Calculated properties

At the r2SCAN meta-GGA level, the (10-12) face of SrCa2Sb2 (#164) shows an E_surf of 0.56 J/m².